Computed values

According to HISS, a V_N–2F complex near the interface of SiO2 on the polar GaN faces (distance from interface 1 1.3 Å, within GaN, (0001) Ga-face in contact with SiO2) (remark: one site in one model; the defect moves or rebonds away from this site; includes a wider rearrangement of the stack; not checked against measurements) has a binding energy (positive if bound) relative to 2 free F atoms (charge 0 before and after) of 8.92 eV, a binding energy (positive if bound) relative to 2 free F atoms (charge -1 before and after) of 9.55 eV and a binding energy (positive if bound) relative to 2 free F atoms (Fermi level at the CBM of GaN) of 9.55 eV. At the r²SCAN level, substitutional Li in cubic diamond (carbon) (N↑ − N↓ equivalent to 2 μB at q = +1 and 3 μB at q = 0) (remark: the spin is unsure) shows a mass-weighted displacement ΔQ between the charge states (+1/0) of 1.59 amu^½ Å and a largest displacement of an atom between the charge states (+1/0) of 0.54 Å.